| crystal | case | theory | remark | result |
|---|---|---|---|---|
| ring-closed C(C(C)(CH$_{3}$))CCHC(CH$_{3}$)(O)CHCH adsorbed on ruthenium (10$\bar{1}$1) | - | RPBE//rev-vdW-DF2 | the same calculation in rev-vdW-DF2 missed its lab check | formation energy taking CH$_{4}$(g), H$_{2}$O(g) and H$_{2}$(g) as reference states 11.81 eV |
| Rh(cod)Cp adsorbed on Rh(111) precovered with 10.2 H per nm² | 1.57 nm² cell, cod: 1,5-cyclooctadiene | rev-vdW-DF2 | this method missed its lab check on clean surfaces | formation energy (against Rh(cod)Cp(g)) -1.36 eV; weakening of adsorption relative to the clean surface (positive if weaker) 0.18 eV |
| ScCpCl adsorbed on Al/Sc-terminated Al3Sc(111) | - | RPBE//rev-vdW-DF2 | the same calculation in rev-vdW-DF2 missed its lab check | ΔE$_{form}$ (ref. Sc(s), CH$_{4}$(g), HCl(g), H$_{2}$(g)) 2.58 eV |
| BO/Mo(110) adsorption system | - | RPBE//rev-vdW-DF2 | the same calculation in rev-vdW-DF2 missed its lab check | formation energy taking BH$_{3}$(g), H$_{2}$O(g) and H$_{2}$(g) as reference states -1.99 eV |
| amorphous InGaZnO$_{4}$ containing an O_i defect | at a site where it rests at charge 0 as a peroxide ion, with O bonded to Ga at 2.00 Å, Zn at 2.28 Å, and O bonded to Ga at 1.93 Å, Zn at 2.14 Å, In at 2.43 Å, Fermi level at the conduction band minimum, against ½O2 | HISS | a learned potential made the glass; not checked against measurements, and a related check on crystals missed; one site in one model; includes a lasting rearrangement of the glass | energy of formation for charge state -2 -1.77 eV |
| Ni(cyclo[CCHCHCHCH])(CH2CHCH2) adsorbed on Al/Ni-terminated NiAl(110) | - | RPBE//rev-vdW-DF2 | the same calculation in rev-vdW-DF2 missed its lab check | formation energy w.r.t. Ni(s) + CH$_{4}$(g) + H$_{2}$(g) 11.13 eV |
| cyclo[CCCCHCHCH] surface species on iridium (111) | - | rev-vdW-DF2 | this method missed its lab check | ΔE$_{form}$ (ref. CH$_{4}$(g) and H$_{2}$(g)) 7.03 eV |
| W(C$_{2}$H$_{4}$)/W(110) adsorption system | - | optB88-vdW//rev-vdW-DF2 | the same calculation in rev-vdW-DF2 missed its lab check | formation energy w.r.t. W(s) + CH$_{4}$(g) + H$_{2}$(g) 1.95 eV |
| CH3C(CH2)N adsorbed on Al-terminated Al3Ta(110) | - | optB88-vdW//rev-vdW-DF2 | the same calculation in rev-vdW-DF2 missed its lab check | formation energy taking CH$_{4}$(g), NH$_{3}$(g) and H$_{2}$(g) as reference states 2.04 eV |
| SiC on Al-terminated RuAl(100) | - | rev-vdW-DF2 | this method missed its lab check | formation energy taking CH$_{4}$(g), SiH$_{4}$(g) and H$_{2}$(g) as reference states 2.24 eV |
| SiHN(CH$_{3}$)$_{2}$ on Si-terminated NbSi$_{2}$(10$\bar{1}$2) | - | rev-vdW-DF2 | this method missed its lab check | E$_{f}$ (vs. CH$_{4}$(g), NH$_{3}$(g), SiH$_{4}$(g), H$_{2}$(g)) 0.18 eV |
| CH(SiI)CHCHCHCH ring adsorbed on Ni/Si-terminated NiSi(111) | - | rev-vdW-DF2 | this method missed its lab check | E$_{f}$ (vs. HI(g), SiH$_{4}$(g), CH$_{4}$(g), H$_{2}$(g)) 3.13 eV |
| CH$_{3}$C(O)CHC(O)O/Cu(111) adsorption system | - | RPBE//rev-vdW-DF2 | the same calculation in rev-vdW-DF2 missed its lab check | formation energy taking CH$_{4}$(g), H$_{2}$O(g) and H$_{2}$(g) as reference states 7.28 eV |
| SiCl2I adsorbed on Si-terminated Mo5Si3(110) | - | rev-vdW-DF2 | this method missed its lab check | E$_{f}$ (vs. HCl(g), SiH$_{4}$(g), HI(g), H$_{2}$(g)) -3.59 eV |
| atomic H adsorbed on Si-terminated tetragonal MoSi2(112) precovered with 9.7 Si per nm² | 1.24 nm² cell | r²SCAN+rVV10//rev-vdW-DF2 | the same calculation in rev-vdW-DF2 missed its lab check on clean surfaces; the surface itself rearranges; the layer has a lower arrangement that the search missed | ΔE$_{f}$ (vs. H$_{2}$(g)) -0.46 eV; weakening of adsorption relative to the clean surface (positive if weaker) 0.16 eV |
| fluorine substituting for oxygen in amorphous indium gallium zinc oxide (In:Ga:Zn = 1:3:2) | O site, d(Ga–O) = 1.87, 1.87, 1.88 Å in the defect-free cell, E$_{F}$ = E$_{CBM}$, chemical potentials from ½F$_{2}$ and ½O$_{2}$ | HSE | a learned potential made the glass; not checked against measurements; one site in one model | energy of formation for charge state +1 0.50 eV; energy of formation for charge state -1 1.59 eV |
| CH3CH2CH2 adsorbed on Ru/Si-terminated CsCl-type RuSi(110) | - | optB88-vdW//rev-vdW-DF2 | the same calculation in rev-vdW-DF2 missed its lab check | ΔE$_{form}$ (ref. CH$_{4}$(g) and H$_{2}$(g)) 1.72 eV |
| F on O's site in amorphous In-Ga-Zn oxide (In:Ga:Zn = 5:1:6) | at an O site originally bonded to Zn at 2.02 Å, In at 2.14 Å, Zn at 2.24 Å, In at 2.36 Å, Fermi level at the conduction band minimum, against ½F2 and ½O2 | r²SCAN | a learned potential made the glass; not checked against measurements; one site in one model; the ion has left its site, so it's more like an interstitial near a neutral vacancy; in a larger cell the conduction band may take its electrons | energy of formation for charge state -1 0.11 eV |
| Al(CH3)2 adsorbed on Ni(111) | - | RPBE//rev-vdW-DF2 | the same calculation in rev-vdW-DF2 missed its lab check; some starts fell apart, so it may be short-lived | formation energy w.r.t. Al(s) + CH$_{4}$(g) + H$_{2}$(g) 0.68 eV |